Calculated properties

In5Ga3As5Sb3 [R3m], -1.2% biaxial strain in the (0001) plane
functional: r2SCAN
E(ε) − E(0): 2.626 meV per atom
avg. in-plane stress (+ = tension): -1.296 GPa